First-principles data

When an O vacancy near the interface of HfO2 on In-terminated InP(001) (3.3 Å into the amorphous HfO2 from interface 1, the upper cation-terminated (001) face of InP against HfO2, at a site bonded to 4 Hf) is calculated with HISS (remark: one site in one model; one charge is only metastable; not converged with the cell's size; a lower structure may be missing; the same calculation in HSE06 missed its lab check), the thermodynamic charge transition level ε(+2/+1) referenced to the InP valence band maximum is 5.05 eV and the thermodynamic charge transition level ε(+2/0) referenced to the InP valence band maximum is 3.63 eV.
When the V_P-H complex near the interface of Al2O3 on In-terminated InP(001) (2.0 Å into the InP from interface 1, the upper cation-terminated (001) face of InP against Al2O3) is calculated with r2SCAN (remark: one site in one model; the passivant doesn't stay bonded at the defect; includes a wider rearrangement of the stack; its depth differs with its charge; the same calculation in HSE06 missed its lab check), the thermodynamic charge transition level ε(+2/0) referenced to the InP valence band maximum is 0.41 eV.